Computed values

Calculations on γ-Ti₃O₅ (C2/c, No. 15) with r²SCAN+U yield a shear modulus of 87 GPa and a tensile modulus of 227 GPa.
Calculations on Sr₂RhGa (R3m, No. 160) with r²SCAN+rVV10 yield a shear modulus of 9 GPa and a tensile modulus of 26 GPa.
With r²SCAN+U, we obtain for Na₃MnO₄ (Pmn2₁, No. 31) a shear modulus of 16 GPa and a tensile modulus of 43 GPa.
Calculations on Be₆P₃N (Ia3̄, No. 206) with r2SCAN meta-GGA yield a shear modulus of 78 GPa and a tensile modulus of 189 GPa.
Calculations on Hf2Ni3Si4 (Cmce) with r2SCAN meta-GGA yield a shear modulus of 105 GPa and a tensile modulus of 266 GPa.
Calculations on Fe11CoB24 (Cmc21) with r2SCAN meta-GGA yield a shear modulus of 242 GPa and a tensile modulus of 583 GPa.
Calculations on scheelite-type PbMoO₄ with r2SCAN meta-GGA yield a shear modulus of 26 GPa and a tensile modulus of 70 GPa. Experimentally, it has a shear modulus of 24 GPa and a Young's modulus of 66 GPa.
Calculations on Cs(O₂)₂Cl (Cm, No. 8) with r2SCAN meta-GGA yield a shear modulus of 3 GPa and a tensile modulus of 8 GPa.
Calculations on orthorhombic ZnSnN2 (Pna21) with r²SCAN+rVV10 yield a shear modulus of 69 GPa and a tensile modulus of 181 GPa.
With r²SCAN+rVV10, we obtain for ZnGa2Se4 (P21/m) a shear modulus of 20 GPa and a tensile modulus of 52 GPa.
With r²SCAN+rVV10, we obtain for Pr₅As₂O₁₀Cl (C2/m, No. 12) a shear modulus of 41 GPa and a tensile modulus of 107 GPa.
Calculations on FeO3 (I222) with r²SCAN+U yield a shear modulus of 21 GPa and a tensile modulus of 59 GPa.